Computed values

According to PBEsol+DMFT, the (10-10) surface plane of CuNi [P6_3/mmc] (8.6 Å thick film) has a largest long-lived d-shell local moment in the paramagnetic state of 0.577 μ_B, a largest instantaneous d-shell magnetic moment of 1.016 μ_B and a quasi-particle mass in units of the bare band mass of 2.369.
At the PBEsol+DMFT level, Ta_V in V2RuBaO8 [P-3m1] (1 in every 6 substituted) shows a largest long-lived d-shell local moment in the paramagnetic state of 1.633 μ_B and a largest instantaneous d-shell magnetic moment of 2.026 μ_B.
At the PBEsol+DMFT level, a 2D sheet of CoC4N2H4Cl2 [Cmmm] (2-layer) shows a largest long-lived d-shell local moment in the paramagnetic state of 2.845 μ_B and a largest instantaneous d-shell magnetic moment of 2.880 μ_B.
At the PBEsol+DMFT level, a (100) surface slab of Pt2CoZr (thickness ≈ 8 Å, indexed as {110} in the underlying tetragonal cell, Ni substituted for the outermost Co) shows a largest long-lived d-shell local moment in the paramagnetic state of 0.531 μ_B, a largest instantaneous d-shell magnetic moment of 1.529 μ_B and a quasi-particle mass in units of the bare band mass of 1.503.
According to PBEsol+DMFT, In_Ge in Mn3Ge [P6_3/mmc] (1 in every 6 substituted) has a largest long-lived d-shell local moment in the paramagnetic state of 1.684 μ_B and a largest instantaneous d-shell magnetic moment of 2.506 μ_B.
At the PBEsol+DMFT level, the (10-11) surface of Nb2V3Mo2 [R-3m] (3.7 Å film) shows a largest long-lived d-shell local moment in the paramagnetic state of 0.524 μ_B, a largest instantaneous d-shell magnetic moment of 1.996 μ_B and a quasi-particle mass in units of the bare band mass of 1.369.
At the PBEsol+DMFT level, Ga_Al (site 2 of 2) in Al3Fe4Ge [P4/mmm] (1 in every 12 substituted) shows a largest long-lived d-shell local moment in the paramagnetic state of 0.543 μ_B and a largest instantaneous d-shell magnetic moment of 1.715 μ_B.
At the PBEsol+DMFT level, a sheet of MnTa2S6 [C2/m] (1 layer) shows a largest long-lived d-shell local moment in the paramagnetic state of 1.448 μ_B, a largest instantaneous d-shell magnetic moment of 2.153 μ_B and a quasi-particle mass in units of the bare band mass of 2.702.